Calculated properties

According to r2SCAN, α-Pd₃Mg in I4/mmm, no. 139 has a highest phonon frequency of 259 cm-1, a mean phonon frequency of 157 cm-1, a Debye temperature of the mean phonon frequency of 301 K, a widest phonon gap of 31 cm-1, a zero point energy of 29.2 meV/atom and an isochoric specific heat at 298 K of 0.275 J/(g K).

According to r2SCAN, L12 Zn₃Ti in Pm3̄m, no. 221 has a highest phonon frequency of 267 cm-1, a mean phonon frequency of 162 cm-1, a Debye temperature of the mean phonon frequency of 311 K, a widest phonon gap of 38 cm-1, a zero point energy of 30.1 meV/atom and an isochoric specific heat at 298 K of 0.386 J/(g K).

According to r2SCAN, CuGeAsS in R3m, no. 160 (remark: may be too low, without LO-TO splitting) has a highest phonon frequency of 402 cm-1.

According to r2SCAN, Ca₁₀P₆O₂₄Se in P3̄, no. 147 has a highest phonon frequency of 1140 cm-1, a highest longitudinal phonon frequency at gamma of 1140 cm-1, a mean phonon frequency of 436 cm-1, a Debye temperature of the mean phonon frequency of 837 K, a widest phonon gap of 333 cm-1 and a zero point energy of 81.1 meV/atom.

At the r2SCAN+rVV10 level, PdSe2Br6 in P-1 shows a highest phonon frequency of 285 cm-1, a highest longitudinal phonon frequency at gamma of 282 cm-1, a mean phonon frequency of 120 cm-1, a Debye temperature of the mean phonon frequency of 230 K, a widest phonon gap of 38 cm-1 and a zero point energy of 22.3 meV/atom.

According to r2SCAN+U, TiV2O4 in Fd-3m has a highest phonon frequency of 741 cm-1, a highest longitudinal phonon frequency at gamma of 730 cm-1, a mean phonon frequency of 370 cm-1, a Debye temperature of the mean phonon frequency of 711 K, a widest phonon gap of 159 cm-1 and a zero point energy of 68.9 meV/atom.

At the r2SCAN+rVV10 level, Zn(dca)2 (ZnC₄N₆) in Pnma, no. 62 (remark: has imaginary modes) shows a highest phonon frequency of 2369 cm-1 and a highest longitudinal phonon frequency at gamma of 2369 cm-1.

According to r2SCAN, the molybdenum boride Mo₅B₃ in I4/mcm, no. 140 has a highest phonon frequency of 630 cm-1, a mean phonon frequency of 317 cm-1, a Debye temperature of the mean phonon frequency of 609 K, a widest phonon gap of 73 cm-1, a zero point energy of 59.0 meV/atom and an isochoric specific heat at 298 K of 0.314 J/(g K).

At the r2SCAN level, the gold indium sulfide AuInS₂ in R3̄m, no. 166 shows a highest phonon frequency of 419 cm-1, a mean phonon frequency of 185 cm-1, a Debye temperature of the mean phonon frequency of 356 K, a widest phonon gap of 83 cm-1, a zero point energy of 34.5 meV/atom and an isochoric specific heat at 298 K of 0.243 J/(g K).

At the r2SCAN level, CuSrSeF in P4/nmm, no. 129 shows a highest phonon frequency of 381 cm-1, a highest longitudinal phonon frequency at gamma of 381 cm-1, a mean phonon frequency of 153 cm-1, a Debye temperature of the mean phonon frequency of 294 K, a widest phonon gap of 14 cm-1 and a zero point energy of 28.5 meV/atom.

According to r2SCAN, rubidium difluorophosphate (RbPO₂F₂) in Pnma, no. 62 has a highest phonon frequency of 1366 cm-1, a highest longitudinal phonon frequency at gamma of 1366 cm-1, a mean phonon frequency of 388 cm-1, a Debye temperature of the mean phonon frequency of 744 K, a widest phonon gap of 283 cm-1 and a zero point energy of 72.2 meV/atom.

According to r2SCAN+rVV10, BaSbBr in P2₁/m, no. 11 (remark: may be too low, without LO-TO splitting) has a highest phonon frequency of 159 cm-1.